At the r²SCAN+rVV10 level, ZnVO3F in Pmn21 shows a net magnetic moment μ of 0.00 Bohr magnetons per atom.
According to r²SCANh, Ca23YPaW7O48 in P-1 has a formation energy of -3.11 eV atom⁻¹.
At the r2SCAN meta-GGA level, ScMn5Ga7 in No. 44 shows a density ρ of 6.73 g/cc, an energy above the lowest-energy combination of other phases of 78 meV per atom, a cohesive energy of 3.33 eV atom⁻¹ and a DOS at the Fermi level of 0.52 per eV per atom.
According to r²SCAN+U, Ni8Co3Mn3O16 in No. 12 has a net magnetic moment μ of 0.40 Bohr magnetons per atom.
At the HSE06 hybrid DFT level, Li2FeCrO4 in No. 12 (remark: the magnetic order is undecided) shows a max. atomic moment of 4.01 Bohr magnetons, a μ_0M_s of 0.33 T and a min(E_non-FM) − E_FM of -40 meV per magnetic atom.
According to r2SCAN meta-GGA, the (001) GdAg11GaAs3Se16 surface in No. 8 (remark: may be polar) has a γ_surf of 0.18 J/m2.
According to r2SCAN meta-GGA, the (10-1) surface of monoclinic NbO(PO4) in P21/c has a γ_surf of 1.07 J/m2.
According to DFT (PBEsol), TiW3 in No. 225 has a density ρ of 16.05 g/cc, an energy above the lowest-energy combination of other phases of 24 meV per atom and a DOS at the Fermi level of 0.79 per eV per atom.
According to HSE06 hybrid DFT, CuGa7Ti8O28 in No. 1 has a formation energy of -2.45 eV atom⁻¹.
At the r2SCAN meta-GGA level, Sc2Hf2ZrN5 in I4/mmm (slab: large) shows a ΔE_H* (r2SCAN) of -0.39 eV.
According to r²SCAN+rVV10, KBa4C12H8 in No. 156 has a density ρ of 3.69 g/cc, an energy above the lowest-energy combination of other phases of 21 meV per atom, a cohesive energy of 5.15 eV atom⁻¹ and a DOS at the Fermi level of 0.08 per eV per atom.
At the r2SCAN meta-GGA level, CsNb8O14 in No. 12 shows an atomic volume of 12.6 A^3/atom.